DFT results

formula, symmetry, method, remark, ΔE_f [eV/atom]
AgPdGa, P-6m2, PET-OMat-S (machine-learned potential), -, -0.32
LuInSe2, R-3m, LDA, doubtful: it includes the strain energy of another functional's geometry, -1.22